Calculated properties

O vacancy with added N near the amorphous La2O3/amorphous SiO2 interface, d_int = 1.8 Å (in a-La2O3, from interface #1) by DFT-r2SCAN (remark: one site in one model; the passivant doesn't stay bonded at the defect; includes a wider rearrangement of the stack; an unsure charge correction; its depth differs with its charge; the same calculation in HSE06 missed its lab check) → transition level above valence band of amorphous La2O3 (+4/+1) 1.46 eV
interstitial hydrogen near the interface between amorphous La2O3 and the underlying amorphous HfO2, 6.3 Å from interface 2 in a-La2O3, bonded to 1 O for q = +1 and to 4 La for q = -1 by DFT-HSE06 (remark: one site in one model; a metastable level; the H stays a proton, with its electrons on the stack's own atoms; this method missed its lab check) → transition level above valence band of amorphous La2O3 (+1/0) 4.04 eV, transition level below conduction band of amorphous La2O3 (+1/0) 0.68 eV, transition level above valence band of amorphous HfO2 (+1/0) 4.75 eV, transition level below conduction band of amorphous HfO2 (+1/0) 0.80 eV